Calculated properties

gas-phase dissociative electron attachment e⁻ + CH2=CMeCOOMe → CH3C(CH2)CO + OCH3⁻, parent molecule: methyl methacrylate | CCSD(T)//ωB97X-D3(BJ) (remark: not checked against measurements) | Eth (thermochemical, 0 K): 2.69 eV
TaBr4⁺ + Cl + 2e⁻ channel in electron ionization of gaseous TaClBr4 | B2GP-PLYP-D3(BJ)//ωB97X-D3(BJ) (remark: not checked against measurements) | Eth (thermochemical, 0 K): 10.37 eV
gas-phase dissociative ionization e⁻ + GeMeBr2 → GeBr2 + CH3⁺ + 2 e⁻ | CCSD(T)//ωB97X-D3(BJ) (remark: not checked against measurements) | Eth (thermochemical, 0 K): 11.11 eV
C2H5⁺ + Br + 2e⁻ channel in electron ionization of gaseous C2H5Br, parent molecule: bromoethane | B2GP-PLYP-D3(BJ)//ωB97X-D3(BJ) (remark: this method's mean absolute error is over its lab check's limit) | Eth (thermochemical, 0 K): 10.97 eV
Sr(allyl)(g) + e⁻ → Sr(g) + allyl⁻(g) | B2GP-PLYP-D3(BJ)//ωB97X-D3(BJ) (remark: not checked against measurements) | Eth (thermochemical, 0 K): 1.09 eV
gas-phase dissociative electron attachment e⁻ + OiPr → MeCHO + CH3⁻, parent molecule: isopropoxyl radical | B2GP-PLYP-D3(BJ)//ωB97X-D3(BJ) (remark: not checked against measurements) | Eth (thermochemical, 0 K): 0.21 eV
gas-phase dissociative electron attachment e⁻ + Et2S → CH3CH2S + C2H5⁻, parent molecule: diethyl sulfide | r2SCAN-D4//ωB97X-D3(BJ) (remark: not checked against measurements) | Eth (thermochemical, 0 K): 3.21 eV
gas-phase ion-pair formation e⁻ + Ru(acac)(CO)2 → Ru(acac)(CO)⁻ + CO⁺ + e⁻, acac: acetylacetonato | B2GP-PLYP-D3(BJ)//ωB97X-D3(BJ) (remark: not checked against measurements; a ground state's spin is unsure) | Eth (thermochemical, 0 K): 15.12 eV
gas-phase dissociative ionization e⁻ + Ga(C5Me5) → Ga + C5Me5⁺ + 2 e⁻ | ωB97M-V//ωB97X-D3(BJ) (remark: not checked against measurements) | Eth (thermochemical, 0 K): 10.18 eV
P⁻ formation from gaseous P(CF3) by electron attachment with loss of neutral CF3 | B2GP-PLYP-D3(BJ)//ωB97X-D3(BJ) (remark: not checked against measurements) | Eth (thermochemical, 0 K): 1.87 eV
gas-phase dissociative ionization e⁻ + SiCl2(PMe3) → SiCl2⁺ + PMe3 + 2 e⁻ | ωB97M-V//ωB97X-D3(BJ) (remark: not checked against measurements) | Eth (thermochemical, 0 K): 10.65 eV
the gas-phase dissociative electron attachment e⁻ + SiHClBrI → SiHClBr⁻ + I | ωB97M-V//ωB97X-D3(BJ) (remark: not checked against measurements) | Eth (thermochemical, 0 K): 0.54 eV
reaction CH2FCHF2(g) + e⁻ → CH2FCHF⁺(g) + F⁻(g) + e⁻, parent molecule: 1,1,2-trifluoroethane | CCSD(T)//ωB97X-D3(BJ) (remark: not checked against measurements) | Eth (thermochemical, 0 K): 10.25 eV
the gas-phase dissociative electron attachment e⁻ + WH2F2 → WH2F⁻ + F | B2GP-PLYP-D3(BJ)//ωB97X-D3(BJ) (remark: not checked against measurements; a ground state's spin is unsure) | Eth (thermochemical, 0 K): 4.87 eV
fragmentation of gaseous AlF2(NH2) into AlF2 and NH2⁻ upon electron capture | CCSD(T)//ωB97X-D3(BJ) (remark: not checked against measurements) | Eth (thermochemical, 0 K): 3.90 eV
electron-attachment-induced fragmentation of vapor-phase AlCl(AsH3) into Al(AsH3)⁻ and neutral Cl | PBE0-D3(BJ)//ωB97X-D3(BJ) (remark: not checked against measurements) | Eth (thermochemical, 0 K): 4.27 eV